Calculated properties

compound & space group & case & method & result & lab value \\
\hline
Co7Pt & Fm-3m, cubic & - & r2SCAN+DMFT at 600 K with a fixed double counting & resistivity's change with a tenth of the assumed scattering rate 47 % & - \\
PH2F3 & Imm2, orthorhombic & - & r2SCAN+rVV10 & bulk modulus 13 GPa & - \\
(10-1) MgTi2N3 surface & C2/m, monoclinic & - & r2SCAN & work function 2.86 eV & - \\
B3 AgCl & - & without spin polarization & r2SCAN & theoretical least direct gap 1.65 eV & AgCl (Fm-3m): smallest direct gap = 5.15 eV \\
Li4Bi3 & Pmmm, orthorhombic & - & vdW-DF3-opt2 & volume 22.4 Å³/atom & - \\
CeV4O12 & P4/nbm & (111) surface & r2SCAN & ionization potential 8.63 eV & - \\
HfZrSb & Pnma & - & the bands' velocities (r2SCAN, with PBEsol's spin-orbit correction) & plasma energy in r2SCAN, with any correction for spin-orbit coupling 2.80 eV & - \\
W3N2 & R-3m, rhombohedral & - & r2SCAN & bulk modulus 385 GPa & - \\
Cd2PI & P212121, orthorhombic & - & r2SCAN & formation energy -0.39 eV/atom & - \\
HgZnTe2 & I-42d & (110) surface & r2SCAN+rVV10 & ionization potential 5.24 eV & - \\
LiCuAsP3 & Pc, monoclinic & - & r2SCAN+rVV10 & formation energy -0.26 eV/atom & - \\
NaGa4N4H & P3m1, trigonal & - & HSE06 & theoretical band gap 2.34 eV & - \\
Cu2(BF4)F3 & P-1, triclinic & - & r2SCAN+U+rVV10 & shear modulus 17 GPa; Young's modulus 43 GPa & - \\
(10-1) Hf7ZrO16 surface & P1, triclinic & - & r2SCAN & surface energy 1.45 J/m2 & - \\
chalcopyrite BeSnAs2 & - & - & HSE06 with spin-orbit coupling, on the junction's k-mesh & theoretical band gap of the junction's crystal, with spin-orbit coupling 1.22 eV & - \\
Mg2VWO6 & P1, triclinic & - & r2SCAN+U & largest atomic moment 1.46 μB; magnetisation 0.00 T; lead of parallel spins over the best other order -18 meV per magnetic atom & - \\